DFT results

Within binary-encounter-Bethe (BEB) theory on Hartree-Fock orbitals with an ωB97M-V threshold, gaseous GeHF2 (name: difluorogermyl radical) (remark: not checked against measurements) is found to have an incident electron energy at maximum ionization cross section of 97 eV.

Within HSE06 on r²SCAN geometries, an H atom (neighbours Ga at 1.75 Å (which has 4 O), Ga at 1.87 Å (4 O); nearest O at 2.56 and 2.60 Å) at an O vacancy holding one H (charge 0; as H on metal; the missing O was bonded to 2 In and 1 Ga; nearest metals Ga at 1.6 Å, In at 1.8 Å, In at 3.2 Å, Ga at 3.2 Å and Zn at 3.5 Å) in a-In–Ga–Zn–O with cation ratio In:Ga:Zn = 2:1:2 (remark: not checked against measurements; a learned potential made the glass; this form is never the stable one in HSE06) is found to have an isotropic hyperfine constant A_iso of ¹H of 101 MHz, an A_min(¹H) (hyperfine principal value of smallest magnitude) of 97.0 MHz, an intermediate-magnitude principal value of the ¹H hyperfine tensor of 98.0 MHz and a principal value of A(¹H) with the largest magnitude of 108 MHz.

O vacancy in the vicinity of the a-InGaZn₄O₇/a-HfO₂ interface (0.1 Å into the amorphous InGaZn4O7 from interface 2, total charge +2, reaction: H in the O vacancy + H on a nearby anion → the vacancy + H2) was studied in r2SCAN (remark: one path at one site in one model; only H's modes are counted, with one too many at the saddle; not checked against measurements), where its ZPE correction to Ea,fwd with ordinary hydrogen (protium) equals -0.086 eV, its forward-barrier shift from zero-point motion with deuterium equals -0.061 eV, its ΔZPE of the reverse barrier with hydrogen equals -0.031 eV, its zero-point energy correction to the reverse barrier for deuterium equals -0.022 eV, its reaction-energy shift from zero-point motion for ¹H equals -0.055 eV and its ZPE(final state) − ZPE(initial state), D isotope equals -0.039 eV.

Within r²SCAN molecular dynamics, the recoil ejection of Si from the surface of bare (100) face of Si with tilted dimers in p(2×2) periodicity (kick along the outward normal to the Si atom, which has 4 Si-Si bonds to the surface and lies 1.46 Å below the highest atom, 1.18 nm² cell at 0 K) (remark: this method missed its lab check on differences between elements' cohesive energies; it probably has to squeeze past another atom) is found to have a threshold energy for recoil ejection of 10.2 eV and a threshold recoil energy / frozen-atom removal energy of 1.26.

Within ωB97M-V/SMD//B3LYP-D4 with no outer waters, aqueous [HfF(OH)3(H2O)2] (distorted octahedral, singlet) is found to have an intrinsic atomic orbital (IAO) charge of the Hf atom of 1.74 e, an IAO charge on the F ligand of -0.62 e, a mean q_IAO per H₂O ligand of 0.17 e, a mean IAO partial charge on the OH ligands of -0.49 e and a net atomic charge of the most positive H from IAO population analysis of 0.437 e.

the aqueous conversion of [Sc(SO4)(H2O)5]⁺ (pentagonal bipyramidal, singlet, ligand bound by 2 sulfuryl O) to [Sc(SO4)(H2O)7]⁺ (square antiprismatic, singlet, ligand bound by 1 sulfuryl O) (balanced by liquid water; ligand, in any protonation state: sulfate) was studied in ωB97M-V/SMD//B3LYP-D4 with no outer waters (remark: not checked against measurements), where its standard Gibbs energy change at 25 °C equals 27.9 kJ/mol.

An O atom (neighbours Ga at 1.83 Å (which has 4 O), Zn at 1.94 Å (5 O), Zn at 2.05 Å (6 O), In at 2.61 Å (6 O)) in InGaZnO₄ (amorphous) (defect-free, quenched sample 7, 1 eV broadening, energy scale calibrated to ZnO's measured peak) was studied in r²SCAN with a full core hole (remark: such values missed their lab check; a learned potential made the glass), where its X-ray absorption onset E_onset at the O K edge (0.25 Mb criterion) equals 531.89 eV, its spectral centroid Ec of the oxygen K-edge absorption in the range 528 to 548 eV equals 538.64 eV, its photon energy of the 1st of 4 absorption maxima at the oxygen K edge equals 535.3 eV, its absorption peak position E_peak at the O K edge (peak 2 of 4) equals 536.7 eV, its energy of the 3rd of 4 absorption maxima at the oxygen K edge equals 538.6 eV and its position of the 4th of 4 absorption peaks at the O K edge equals 545.7 eV.

electron-impact ion-pair formation from gas-phase RuH₂Cl giving RuHCl⁺ and H⁻ was studied in CCSD(T)//ωB97X-D3(BJ) (remark: not checked against measurements; a species has a lower, rearranged form), where its thermochemical threshold at 0 K equals 10.26 eV.

gaseous InH2I (name: dihydridoiodoindium) was studied in ωB97X-D3(BJ), where its net Hirshfeld charge on the In atom equals 0.47 e, its per-atom H Hirshfeld charge equals -0.12 e and its net Hirshfeld charge on the I atom equals -0.22 e.

Within scalar-relativistic MP2, a single gas-phase pair of neutral Ti and Cd atoms (lowest electronic state found, head-on collision, by centre-of-mass energy) (remark: not checked against measurements) is found to have a turning-point distance for a collision energy of 1 eV of 2.306 angstrom, a turning-point distance for a collision energy of 3 eV of 2.020 angstrom, a turning-point distance for a collision energy of 10 eV of 1.690 angstrom, a turning-point distance for a collision energy of 30 eV of 1.388 angstrom, a turning-point distance for a collision energy of 100 eV of 1.078 angstrom and a turning-point distance for a collision energy of 300 eV of 0.827 angstrom.

Within PBEsol ΔSCF on r²SCAN+rVV10 geometries, an N atom (in a molecule with no bond to the surface; bonded to H, C and N; donating an H bond to O) of intact adsorbed 1,2,4-triazole on a-SiO₂ with OH coverage of 4.1 nm⁻² (coverage 0.69 per nm²) (remark: its lab check passed, but had no case like this; one small patch, and a learned potential made the glass; the surface is metastable, as it has a lower form) is found to have a N 1s core-electron binding energy (CEBE) from the adsorbate-free substrate's vacuum level on a scale anchored to one measured line of 407.38 eV.

Within r²SCAN+rVV10, substrate-free 1L h-BN with one adsorbed I atom (remark: such values missed their lab check) is found to have a (+/0) charge transition level above the VBM of -0.90 eV, an ε(+1/0) − E_vac of -6.94 eV, a (0/-) charge transition level above the VBM of 2.25 eV and an ε(0/-1) − E_vac of -3.79 eV.

A silicon-on-carbon antisite complexed with interstitial oxygen in 4H-SiC (4H polytype, charge +2, on the C site with 4 Si at 1.88 to 1.90 Å, atom: O with 3 Si at 1.71 to 1.73 Å, part of the defect) was studied in r²SCAN ΔSCF (remark: such values missed their lab check), where its ΔEB(O 1s) relative to O_C (q = +2) equals -0.80 eV, its initial-state term of ΔEB(O 1s) (reference: O on the C site, defect charge +2) equals -1.61 eV and its O 1s XPS shift due to final-state effects (referenced to oxygen substituting for carbon in the +2 charge state) equals 0.81 eV.

SrZn₅ (space group Pnma) (r2SCAN structure, axes b < c < a) was studied in PBEsol, where its ⟨vF⟩ equals 5.58 ×10⁵ m/s.

Sr,Mo-codoped polar orthorhombic ZrO₂ (Pca2₁) with 6.25% Sr and 6.25% Mo on the cation sites (stress-free, one quasi-random Zr28Sr2Mo2O64 cell, single domain, axis 1 the long one and 3 along the polarization as counted from fluorite) was studied in r2SCAN (remark: not checked against measurements; the polar phase is strongly distorted; uncertain, as one strain is very soft; functionals disagree widely), where its piezoelectric charge constant d33 equals -20.5 pm/V.

A surface Mo atom (bonded to H and 10 Mo, and to Si of the adsorbate; 0.1 Å above the adsorbate-free surface's top heavy atom; one of 6 alike) beside intact adsorbed trisilylamine on bare Mo(110) slab (coverage 0.89 per nm²) was studied in r²SCAN+rVV10 (remark: partly dissociated, with a bond stretched by over 18%; at best metastable, as a reacted form is lower), where its d_Mo-H equals 1.82 angstrom, its shortest Mo–Mo bond equals 2.67 angstrom, its max. Mo-Mo bond distance equals 3.18 angstrom and its Mo–Si bond length to the adsorbate equals 2.57 angstrom.

The reaction P (second layer) + Si (top layer) → P (top layer) + Si (second layer) (direct exchange between the top two layers; the two bonded atoms swap places directly, with no adatom or vacancy to help) on clean silicon (001) surface with a 2×1 reconstruction (2.36 nm² cell) was studied in transition-state theory on rev-vdW-DF2//r²SCAN+rVV10 (remark: not checked against measurements; a bare dimer is flat rather than buckled in some state; its electronic state is in doubt), where its log k (base 10, s⁻¹), 400 °C equals 3.5, its log k (base 10, s⁻¹), 600 °C equals 5.8, its log k (base 10, s⁻¹), 800 °C equals 7.2 and its log k (base 10, s⁻¹), 1000 °C equals 8.2.

Va_Rh-mediated Mn_Rh diffusion in Rh (path: the lowest for long-range travel) was studied in RPBE, where its activation energy for migration equals 1.61 eV.

Within HSE06 on r²SCAN geometries, Ce-doped InGaZnO₄ (R3m, 25% of In sites substituted, 3.1×10²¹ cm⁻³) (crystal with Ga and Zn in separate layers, periodic array of neutral dopants, at the undoped r2SCAN lattice, no spin-orbit coupling) (remark: not checked against measurements) is found to have a cell volume times rms matrix element of the dopant potential between conduction states separated by 1.12 Å⁻¹ and lying 2.69 eV from the band edge of 15 eV Å³.

Within HSE06, Sn on In's site next to a vacancy of In in bixbyite In2O3 (space group Ia-3) (charge -1, spin 1/2, on the In site with 6 O at a mean 2.18 Å and the In site with 6 O at a mean 2.19 Å, about C1 symmetry, nucleus: O with 3 In at 2.20 to 2.28 Å, with the most spin) (remark: this charge is never the stable one) is found to have a net p-electron spin within the atom's projector augmented-wave sphere of 0.690 electrons.

Within r²SCAN+rVV10, the reaction Ge-O + H2 → Ge-H + H-O of one molecule with one Ge-O bond in amorphous phase of GeO₂ (at one 1.77 Å bond picked for a low transition state and for a low product, with the attacked Ge bonded to 4 O, and the leaving O to 2 Ge at an angle of 114° to the bond, at the transition state) (remark: a learned potential made the glass; reducing the cations instead may be far more favourable) is found to have an imaginary frequency (rest of the glass fixed) of 1322 cm-1, an interatomic distance from the attacked Ge center to the leaving-group O of 1.98 angstrom, a d(Ge–H) between the attacked atom and the attacking atom from the molecule of 1.78 angstrom, a H–H separation between the attacking and transferring atoms of the molecule of 0.98 angstrom and an O(leaving)–H(transferred) distance of 1.30 angstrom.

the abstraction reaction TiBr₄ + SiH₃ → TiBr₃ + SiH₃Br in the gas phase was studied in ωB97M-V//ωB97X-D3(BJ) (remark: this method missed its lab check on transition metals' reaction enthalpies), where its enthalpy change of the reaction at 298 K equals -116.3 kJ/mol, its Gibbs free energy of reaction at 100 °C and 1 bar equals -124.2 kJ/mol, its Gibbs free energy of reaction at 200 °C and 1 bar equals -126.5 kJ/mol, its Gibbs free energy of reaction at 300 °C and 1 bar equals -128.7 kJ/mol and its Gibbs free energy of reaction at 400 °C and 1 bar equals -131.0 kJ/mol.

Within RPBE//rev-vdW-DF2, CHOH on Al-terminated θ-CuAl₂(001) (remark: the same calculation in rev-vdW-DF2 missed its lab check) is found to have a formation energy w.r.t. CH₄(g) + H₂O(g) + H₂(g) of 1.53 eV.

Within LAK on r²SCAN geometries, an O atom (bonded to 3 In; 3.06 Å from the defect) at an O vacancy (charge +2; the missing O was bonded to 1 In and 2 Zn; nearest metals In at 2.4 Å, Zn at 2.4 Å, Zn at 2.7 Å, In at 3.6 Å and In at 3.7 Å) in amorphous InZnO_x (In/Zn = 5/1) (remark: such values missed their lab check; a learned potential made the glass) is found to have a ¹⁷O C_Q of 5.14 MHz.

Within r²SCAN with HSE06 band edges, Gd on Zr's site in HfZrO4 (space group P-1) (an ordered alloy) (remark: this method missed its lab check) is found to have a most positive stable charge state of 1 e and a lowest stable charge state of -1 e.

Within scalar-relativistic MP2, a single gas-phase pair of neutral Y and Rh atoms (lowest electronic state found, head-on collision, by centre-of-mass energy) (remark: not checked against measurements; less sure, as one determinant describes the pair poorly) is found to have a turning-point distance for a collision energy of 30 eV of 1.331 angstrom and a turning-point distance for a collision energy of 1000 eV of 0.671 angstrom.

Within LDA on r²SCAN+rVV10 geometries, Er in place of Hf at the 180° domain wall on (010) in polar orthorhombic (Pca21) Hf0.5Zr0.5O2 (with the tetragonal pattern reversed and the polar layers in register, which is locally Pbca, cations ordered in planes that alternate along c, charge -1, defect at (0, 0, 0) of the non-polar parent's cell, one defect per 53 Å² of wall, wall moving with oxygen crossing the cation plane) (remark: not checked against measurements) is found to have a clean-wall barrier for an equal wall area of 0.766 eV.

Within DD-PBE0 on HSE06 geometries, a vacant oxygen site complexed with a vacant oxygen site in zircon-type HfSiO₄ (charge +1, spin 1/2, about C2v symmetry, nucleus: Si with 4 O at 1.62 to 1.65 Å, 5.43 Å from the atom with the most spin, mean of 2 alike) (remark: the isotropic part lacks core polarization) is found to have an isotropic hyperfine constant a(²⁹Si) of -11.3 MHz and an anisotropic ²⁹Si hyperfine constant b (A∥ = a + 2b) of -0.49 MHz.

t-Hf₀.₅Zr₀.₅O₂:La (P42/nmc) with 6.25% La on the cation sublattice and 1.56% charge-compensating V_O on the O sublattice (clamped to the polar phase's (111) plane at -3% biaxial strain, in its own lowest orientation, one quasi-random Hf15Zr15La2O63 cell) was studied in r²SCAN+rVV10 (remark: the tetragonal cell is distorted, and is tetragonal only on average), where its effective coordination number of La equals 7.1, its average length of bonds to La equals 2.430 angstrom, its effective coordination number of Hf equals 6.1, its average length of bonds to Hf equals 2.114 angstrom, its effective coordination number of Zr equals 6.2 and its average length of bonds to Zr equals 2.130 angstrom.

the reaction CH3CC* → CH2CC* + H* on Al/Ir-terminated IrAl(110) was studied in harmonic transition-state theory on RPBE//rev-vdW-DF2, where its log10 of the forward rate coefficient in s⁻¹ at 200 °C equals 3.1, its log10 of the forward rate coefficient in s⁻¹ at 300 °C equals 4.8, its log10 of the forward rate coefficient in s⁻¹ at 400 °C equals 6.0 and its base-10 logarithm of the per-site reverse rate constant in s⁻¹ at 300 °C and unit coverages equals 5.7.

Cu2As (space group P4/nmm) was studied in r2SCAN (remark: not checked against measurements), where its square of the intraband plasma energy along the a axis equals 45.5 eV² and its ħ²ω_p² (Drude, E ∥ c) equals 28.7 eV².

Within r²SCAN+rVV10, the 180° domain wall on (010) in polar orthorhombic (Pca21) Zr0.929Ti0.071O2 (with the tetragonal pattern reversed and the polar layers in register, which is locally Pbca, one random arrangement of 168 sites) is found to have an avg. Zr bond length, mid-domain of 2.159 angstrom, an avg. Ti bond length, mid-domain of 2.085 angstrom and a lav(Zr), domain wall of 2.158 angstrom.